Computed values

According to r2SCAN on r2SCAN+rVV10 geometries, a surface Si atom (bonded to 3 Si, and to N of the adsorbate; 0.3 Å below the adsorbate-free surface's top heavy atom; one of 2 alike) beside the adsorbed product of the step Ti(NMe2)4 → Ti(NMe2)3* + NMe2* on bare Si(100), with buckled dimers (p(2×2)) (coverage 0.85 per nm²) (remark: the product may have lower forms) has a ground-state q_Bader(Si) of 0.79 e, a Bader charge of Si with the core hole (hole charge included) of -0.27 e and a highest minus lowest initial-state Si 2p3/2 core-level shift (CLS) among like atoms of 0.27 eV.